Computed values

1. tetragonal NbCu2 (space group I4/mmm, no. 139): vdW-DF E_form 0.09 eV/atom
2. orthorhombic PtSnS (space group Pca21, no. 29): DFT (PBEsol) E_form -0.65 eV/atom
3. tetragonal NaTiSe2 (space group I-4m2, no. 119): DFT (PBEsol) E_form -0.95 eV/atom
4. CaAl2As2 (space group R-3m): r2SCAN meta-GGA E_form -0.83 eV/atom
5. rhombohedral indium monosulfide (space group R-3m, no. 166): RPA@r2SCAN E_form -0.73 eV/atom; vs measured: InS (Pnnm): formation enthalpy = -138.1 kJ/mol (298.15 K)
6. rhombohedral Zr2VIn3 (space group R-3m, no. 166): AM05 (remark: doubtful: it includes the strain energy of another functional's geometry) E_form -0.10 eV/atom
7. rhombohedral Ti3MoC3N (space group R3m, no. 160): r2SCAN meta-GGA E_form -1.05 eV/atom
8. Cs3KAu2P2 (space group Pm): DFT (PBEsol) E_form -0.46 eV/atom